harmonic phonons (r2SCAN+U+rVV10, with PBEsol+U's Born charges) gives Fe3Si4O12 in P-1, #2 a lowest optical phonon frequency at Γ from r2SCAN+U (negative if imaginary) of 93 cm^-1, a r2SCAN+U maximum zone-center phonon frequency without the nonanalytic correction of 1127 cm^-1, a minimum phonon frequency over cell-doubling q-points calculated with r2SCAN+U (negative values indicate imaginary modes) of 15 cm^-1, an imaginary soft-mode frequency from r2SCAN with a Hubbard U correction (most negative value, 0 if none) of 0 cm^-1, a highest lattice vibrational frequency from r2SCAN with a Hubbard U correction of 1185 cm^-1 and an average phonon frequency (r2SCAN+U) of 488 cm^-1.